gas-phase oxidative addition of H2S to RhCl3 to form RhH(SH)Cl3 by CCSD(T)//ωB97X-D3(BJ) (remark: the same calculation in ωB97M-V missed its lab check on activation energies; a ground state's spin is unsure; its basis overbinds saddles with such heavy atoms, so the barrier is probably too low) -> enthalpy barrier at 298 K with respect to the free reactants on the singlet potential energy surface 14.1 kJ/mol
amorphous In-Zn-O with In:Zn = 1:3, H atom (neighbours Zn at 1.63 Å (which has 4 O), Zn at 1.71 Å (4 O); nearest O at 2.35 and 2.51 Å) at an O vacancy with one H 2.1 Å away (charge -1; as H on metal; the missing O was bonded to 2 In and 2 Zn; the metals nearest to the vacant site are Zn at 1.7 Å, In at 2.0 Å, Zn at 2.3 Å, In at 2.6 Å and Zn at 2.6 Å) by LAK on r²SCAN geometries (remark: such values missed their lab check, which had only other elements; a learned potential made the glass; it may ionize in a larger cell; metals trap two of the electrons, and in HSE06 such forms are almost never as stable as charge +1) -> ²H quadrupole coupling constant C_Q 0.090 MHz, η (EFG) 0.10
hydroxylated monoclinic HfO2(001), with 7.6 bridging OH per nm², surface Hf atom (bonded to 6 O, and to O of the adsorbate; 1.1 Å below the adsorbate-free surface's top heavy atom) beside intact adsorbed iPrOH, coverage 0.95 per nm² by r²SCAN ΔSCF on r²SCAN+rVV10 geometries (remark: its lab check passed, but had no case like this; its calibration, in a metal, may not carry over; less sure for a transition metal in a compound) -> binding energy Eb of the hafnium 4f7/2 level with respect to the vacuum level of the surface without adsorbates (calibrated to one measured line) 21.44 eV
clean β-Si3N4(0001) slab, surface Si atom (bonded to 3 N, and to Cl of the adsorbate; 0.2 Å below the adsorbate-free surface's top heavy atom; one of 2 alike) beside reacted Si2Cl6 (split into Cl4Si2 (on N and Si) and 2 × Cl (on Si)), surface coverage 0.67 nm⁻² by PBEsol ΔSCF on r²SCAN+rVV10 geometries (remark: its lab check passed, but had no case like this; the surface is metastable, as it has a lower form; other products may be lower) -> binding energy Eb of the silicon 2p3/2 level with respect to the vacuum level of the surface without adsorbates (calibrated to one measured line) 107.55 eV, Si 2p3/2 chemical shift referenced to the substrate's own Si 2p3/2 line 0.82 eV
amorphous Ga-Zn-O with Ga:Zn = 1:1, Ga atom (bonded to 4 O; 3.06 Å from the defect) at interstitial H (charge -1; as H on metal; nearest metals Ga at 1.5 Å, Zn at 2.8 Å, Zn at 2.9 Å, Ga at 3.1 Å and Ga at 3.2 Å) by LAK on r²SCAN geometries (remark: such values missed their lab check; a learned potential made the glass; usually not the lowest form at this charge) -> ⁷¹Ga quadrupolar coupling constant C_Q -21.0 MHz
cleavage of chlorine from surface-bound Al(CH2CHCH2)Cl, with Al(CH2CHCH2) and Cl both staying adsorbed, on Ni2Al3(10-11) terminated by aluminum by RPBE//rev-vdW-DF2 (remark: this method puts whole depositions too far uphill) -> ΔrE for separately adsorbed species -0.07 eV
h-boron nitride (P6_3/mmc), N monovacancy (V_N), total magnetization (μB): 1 for q = 0, 0 for q = -1 by DFT-r2SCAN (remark: such energies were too low in their lab check) -> vertical optical emission energy, conduction band to defect, charge 0 before capture 0.45 eV, vertical optical transition energy for electron ionization at q = -1 1.79 eV, vertical transition energy for radiative hole capture, initial charge state -1 3.00 eV, Franck-Condon photoionization energy for hole release from charge 0 4.33 eV
an O vacancy near the interface of Al2O3 on In-terminated InP(001), 0.1 Å into the amorphous Al2O3 from interface 1, the upper cation-terminated (001) face of InP against Al2O3, at a site bonded to 1 Al + 2 In by TASK (remark: one site in one model; includes a wider rearrangement of the stack; a charge may be bound only by the small cell; the same calculation in HSE06 missed its lab check) -> Et − Ev (0/-1), InP 1.62 eV
intermediate 2 of the aqueous TaO(OH)2-OTaO(OH)2 + H3PO4 reaction (Ta-O bond breaking, cluster model of Ta2O5), 2 further explicit waters, etchant at 1 mol/L, a path on which the metal first binds the new group; at this point: with the bond whole and a new group other than water on the metal by B3LYP-D4/C-PCM -> Ta–O distance to the leaving group 1.981 Å
intermediate in the aqueous cleavage of the Si-Si bond of SiF3-SiH2BH3⁻ (a cluster model of boron-doped silicon) by F⁻, 3 further explicit waters, etchant at 1 mol/L, associative path; at this point: adduct by ωB97M-V/SMD//B3LYP-D4 (remark: continuum solvation is poor at so high a charge) -> Wiberg bond index of the Si–Si bond to the leaving group 0.91, IAO partial charge of the central Si 1.63 e, intrinsic atomic orbital (IAO) charge of the departing silicon 0.23 e
bare rutile SnO2(110), ordered monolayer of the carboxylic acid C7HF5O2 (R-COOH → RCOO* + H*, R = pentafluorophenyl, H* on a surface anion), 3.11 molecules per nm², 2 per cell by optB88-vdW on rev-vdW-DF2 geometries (remark: not checked against measurements; sensitive to the slab's thickness) -> reaction energy per molecule relative to the uncoated surface and gas-phase molecules (negative = favorable) -2.95 eV
monoclinic ZrO2 (P21/c), vanadium (V, which isn't a vacancy) on Zr's site, charge +2, spin 1/2, about C1 symmetry, nucleus: O with 1 V at 1.85 Å and 3 Zr at 2.32 to 2.89 Å, 2.42 Å from the atom with the most spin by DFT-HSE06 (remark: a lower, rearranged state exists) -> spin-up minus spin-down p occupation in the atom's PAW sphere 0.103 electrons
amorphous In-Ga oxide (In:Ga = 2:1), O atom (bonded to 2 In and 1 Ga; 3.90 Å from the defect) at an O vacancy (charge +2; the missing O was bonded to 4 In; nearest metals In at 2.2 Å, In at 2.4 Å, In at 2.6 Å, In at 2.7 Å and In at 3.5 Å) by DFT-r2SCAN (remark: not checked against measurements; a learned potential made the glass; without the cell's charged background, about 0.2 eV higher per unit of positive charge; with the core hole its sign may differ) -> initial-state O 1s core-level binding energy shift relative to the O average in the defect-free film -0.51 eV, initial-state oxygen 1s core-electron binding energy minus that of the same atom without the defect 0.07 eV
single Nb adatom on suspended monolayer 1H (trigonal prismatic) MoS2 with one Mo site occupied by Re by r²SCAN+rVV10 (remark: this method missed its lab check) -> energy at the penetration transition state, referenced to the free atom -1.84 eV, energy relative to bulk Nb at the transition state for passing through 4.92 eV, energy relative to an adatom on the pristine sheet at the transition state for passing through 0.82 eV
Zn substituting for Si near the a-SiO2/a-InGaZnO4 interface, layer: amorphous SiO2, distance from interface 2: 5.7 Å, bonded atoms: 4 O by HISS (remark: one site in one model; shallow levels aren't counted; includes a wider rearrangement of the stack) -> thermodynamically stable charge state with EF at the valence band maximum of amorphous InGaZnO4 0.00 e, q(EF = E_CBM), a-InGaZnO4 -2 e
a-InGaZnO (In:Ga:Zn = 3:1:1), O atom (bonded to 2 In, 1 Ga and 1 Zn at 1.86 to 2.22 Å), non-defective cell, melt-quench realization 6 by r²SCAN with semicore states (remark: such values missed their lab check; a learned potential made the glass) -> nuclear quadrupole coupling constant C_Q of ¹⁷O -1.97 MHz
a-InGaZnO (In:Ga:Zn = 2:3:1), Ga atom (bonded to 4 O; 3.45 Å from the defect) at interstitial H (charge -1; as H on metal; nearest metals In at 2.0 Å, In at 2.0 Å, Ga at 2.6 Å, Zn at 3.2 Å and In at 3.3 Å) by HSE06 on r²SCAN geometries (remark: such values missed their lab check; a learned potential made the glass; usually not the lowest form at this charge) -> ⁷¹Ga quadrupolar coupling constant C_Q 10.0 MHz
Al(CH3)2Cl on the Al-terminated (100) surface of RuAl precovered with 16.7 O/nm², slab area 1.07 × 10⁻¹⁴ cm² per cell by rev-vdW-DF2 (remark: the surface itself rearranges; the layer rearranges into a lower form than its reference; it may split as it lands; the layer has a lower arrangement that the search missed) -> q_Bader(ads) 0.05 e, ΔWF on adsorption 0.00 eV, ω_max of the adsorbate (harmonic) 3004 1/cm
a-InGaZnO (In:Ga:Zn = 1:1:2), Zn atom (neighbours O at 1.87, 1.90 and 2.05 Å; nearest metal In at 2.78 Å; 2.41 Å from the defect) at an O vacancy holding one H (charge 0; as H on metal; the missing O was bonded to 1 In, 1 Ga and 2 Zn; nearest metals In at 1.6 Å, Zn at 2.3 Å, Zn at 2.4 Å, Ga at 2.4 Å and Ga at 3.5 Å) by HSE06 on r²SCAN geometries (remark: not checked against measurements; a learned potential made the glass; the isotropic part lacks core polarization; this form is never the stable one in HSE06) -> ⁶⁷Zn isotropic hyperfine parameter A_iso 91.0 MHz, ⁶⁷Zn hyperfine coupling Axx (smallest-magnitude principal value) 80.0 MHz, ⁶⁷Zn HFC tensor principal value of intermediate magnitude 86.0 MHz, largest-magnitude principal component of the zinc-67 hyperfine interaction 106 MHz
reaction Al(iPr-amd)Cl2* → Al(iPr-amd)Cl* + Cl* on Al/Cu-terminated θ-CuAl2(101), iPr-amd: N,N'-diisopropylacetamidinate by r²SCAN+rVV10//rev-vdW-DF2 (remark: this method puts whole depositions too far uphill) -> ΔrE for separately adsorbed species -0.41 eV
α-PbO2 form of TiO2 co-doped on the Ti sublattice with 2 Zn and 4 Sb per 12 formula units, lowest-energy configuration found, zero stress by r²SCAN+rVV10 (remark: this method missed its lab check; these methods wrongly put other TiO2 phases below rutile; the α-PbO2-type cell's phonons weren't tested) -> E − E_rutile -2.1 meV per formula unit
GaAs(110) with adsorbed OH (one per top Ga) and H (one per top As), reaction O-H* + AlMe3 → O-AlMe2* + CH4 (first ligand exchange), slab model with a 1.35 nm² lateral cell by ωB97M-V//r²SCAN+rVV10 (remark: not checked against measurements) -> adsorption energy before reaction (negative if bound) -1.56 eV, energy of the separated products relative to the separated reactants -2.67 eV, product-complex energy relative to the separated reactants (products adsorbed, not yet desorbed) -2.87 eV, desorption energy of the volatile product 0.20 eV
ordered Hf0.5Zr0.5O2 (Pc), Ta incorporated on the Hf sublattice (Ta_Hf), total magnetization (μB): 1 for q = 0, 2 for q = -1 by DFT-HSE06 (remark: such energies were too low in their lab check) -> vertical optical transition energy for electron ionization at q = -1 1.37 eV
alpha-aluminium oxide (R-3c), Ge–Zr complex (Ge_Al–Zr_Al), charge -1, spin 1/2, about C3 symmetry, nucleus: Ge with 3 O at 2.00 to 2.01 Å, part of the defect and with the most spin by DD-PBE0 on HSE06 geometries (remark: the isotropic part lacks core polarization) -> isotropic ⁷³Ge hyperfine constant -204 MHz, anisotropic ⁷³Ge hyperfine coupling constant b (A∥ = a + 2b) -27.5 MHz
adsorbed HCOO on Mo(321) (cyclopentadienyl precoverage 2.4 nm⁻²), slab area 1.67 × 10⁻¹⁴ cm² per cell by optB88-vdW//rev-vdW-DF2 (remark: the same calculation in rev-vdW-DF2 missed its lab check on clean surfaces; the layer has a lower arrangement that the search missed; the clean surface's cell may differ in width) -> adsorption energy difference from the bare surface (positive if weaker) 0.11 eV
lone Cu adatom on stepped Ti(0001) at the B step (triangular microfacet) by DFT-PBEsol (remark: the same calculation in r2SCAN+rVV10 missed its lab check on barriers) -> terrace hopping barrier, upper terrace 0.009 eV, migration barrier along the step bottom, by hopping 0.134 eV, energy barrier for an adatom at the upper step edge to hop down to the lower terrace 0.883 eV, saddle-point energy for hopping down the step relative to the terrace-diffusion saddle point 0.919 eV, energy barrier for an adatom at the upper step edge to descend by exchange with a step-edge atom 0.249 eV, saddle-point energy for step descent by exchange relative to the terrace-diffusion saddle point 0.285 eV
polar orthorhombic (Pca21) Hf0.5Zr0.5O2 with Er on 6.25% of the cation sites and compensating vacancies on 1.56% of the O sites, (001) film at -2% biaxial strain, one quasi-random Hf15Zr15Er2O63 cell, uniform polarization reversal with the polar and spacer layers swapping roles by DFT-r2SCAN (remark: the same calculation in r2SCAN+rVV10 missed its lab check; real films switch at far lower fields) -> ideal coercive field from the steepest point of the switching energy profile, forward 10.9 MV/cm, intrinsic coercive field from the maximum slope of the switching path, backward 8.6 MV/cm
a single W adatom on one layer of pseudomorphic Cu on Rh(111) by DFT-PBEsol (remark: not checked against measurements; the adatom is metastable, as it's lower once it enters or rearranges the surface; it may sink or react before it hops; it's partly embedded in the top layer; the added element's arrangement is assumed) -> activation energy for adatom hopping along the easiest direction 1.824 eV, activation energy for adatom exchange with a surface atom 0.065 eV
cubic ZnS (F-43m) doped with Al on 3.12% of the Zn sites (8.0×10²⁰ cm⁻³), neutral dopants in a periodic supercell, undoped r2SCAN lattice parameters, without SOC by TASK on r²SCAN geometries (remark: the same calculation in HSE06 missed its lab check; the Fermi level is uncertain; the sampled k-points may miss some valleys) -> EF − EV 4.665 eV, absorption-edge blueshift 0.969 eV
cubic Y2O3 (Ia-3), Al on Y's site next to Al on Y's site, charge -1, spin 1/2, on the Y site with 6 O at a mean 2.28 Å and the Y site with 6 O at a mean 2.28 Å, about C1 symmetry, nucleus: Y with 6 O at 2.24 to 2.39 Å, 3.83 Å from the atom with the most spin by PBEsol on HSE06 geometries -> Voronoi spin population of the atom 0.109 electrons
bare (0001) surface of α-quartz SiO2, capped by siloxane (Si–O–Si) bridges, etch step (*O)3SiF + HF(g) + HF(g) → (*O)2SiF2 + *OH + HF(g) (HF breaking the Si-O back bond, with a second HF as the proton's relay; once the site has reacted with 1 HF), simulation box with 1.44 nm² in-plane area by transition-state theory on r²SCAN+rVV10 (remark: this method missed its lab check on barriers; the products lie above the transition state) -> log₁₀ of the surface reaction rate constant k (s⁻¹) from the adsorbed state at 25 °C 0.5, log₁₀ of the surface reaction rate constant k (s⁻¹) from the adsorbed state at 250 °C 5.0, log₁₀ of the surface reaction rate constant k (s⁻¹) from the adsorbed state at 600 °C 7.3
alpha-quartz germanium oxide (P3_121), F–vacancy complex (F_O–V_Ge), charge -1, atom: O with 1 O at 1.48 Å and 1 Ge at 1.82 Å, part of the defect by HSE06 ΔSCF on r²SCAN geometries (remark: such values missed their lab check) -> change in oxygen 1s binding energy from its perfect-crystal value 0.74 eV